RuO2 (P42/mnm), B trapped at a vacancy of Ru, B next to 3 O, including the vacancy's formation, B taken from B2H6 with release of H2, removed Ru referred to the pure element by r2SCAN meta-GGA (remark: not checked against measurements; run without spin, though r2SCAN would give the crystal moments) => solution energy (without zero-point energy) -1.00 eV, solution energy (with zero-point energy) -1.28 eV